* V5Ni4Pd (space group P4/mmm): r²SCAN (remark: metallic, and in good metals electrons carry most of the heat) K/μ 2.29, longitudinal sound velocity 6.21 km/s, transverse speed of sound 3.26 km/s, average sound velocity 3.65 km/s, Debye temperature 472 K, κ_min 1.3 W/m-K
* Ga2Rh4NiCo (space group P4/mmm, tetragonal): r²SCAN unscreened Drude plasma energy 4.14 eV, lowest plasmon frequency 17.12 eV, absorptance averaged over the solar spectrum in the opaque limit 42 %, visible transmittance T_vis at a film thickness of 10 nm 15 %, spectral width of the indefinite-permittivity range 0.00 eV, mean interband ε″ (800–2500 nm) 27
* CsGaI4 (space group I-4): r2SCAN+rVV10 Cs 5p electron count per atom (filled states) 6.0, occupied Cs 5p band centre relative to the VBM -7.35 eV, Ga 4s electron count per atom (filled states) 1.1, occupied Ga 4s band centre relative to the VBM -6.66 eV, Ga 4p electron count per atom (filled states) 1.8, I 5p electron count per atom (filled states) 5.3
* C10H11FeN4O3S (space group P-1): r2SCAN+rVV10 shifted to the HSE06 gap refractive index at 589 nm for light polarized at 34° to a 1.75, n (λ = 589 nm, E at 17° to b) 1.95, principal index of refraction at λ = 589 nm with vibration direction 46° from c 2.27
* UTl2Te2O8 (space group P-1, triclinic): r²SCAN U 5f electron count per atom (filled states) 2.5, occupied U 5f band centre relative to the VBM -2.14 eV, Te 5s electron count per atom (filled states) 1.3, occupied Te 5s band centre relative to the VBM -8.26 eV, Te 5p electron count per atom (filled states) 1.9, occupied Te 5p band centre relative to the VBM -4.06 eV
* Rh9Y2Sr (space group R-3m, rhombohedral): r²SCAN E_f -0.47 eV/atom
* Sb17S27 (space group P1): r2SCAN+rVV10 volume magnetization μ_0M 0.010 T, DOS spin polarization at E_F 10 %
* Ga2Au2ScCa (space group P-3m1, trigonal): r²SCAN color coordinate L* 76, redness (a*) -1, CIE 1976 b* coordinate 6, CIELAB chroma C* 6